First-principles data

| formula | system | theory | remark | isotropic hyperfine parameter a(⁶⁹Ga) [MHz] | axial hyperfine coupling constant b of ⁶⁹Ga (with A∥ = a + 2b) [MHz] |
|---|---|---|---|---|---|
| α-gallium mononitride | (Si_Ga–N_i) defect complex, charge +1, spin 1/2, about Cs symmetry, nucleus: Ga with 4 N at 1.91 to 1.94 Å, 2.6 Å from the atom with the most spin | PBEsol on HSE06 geometries | the isotropic part lacks core polarization | 116 | 18.5 |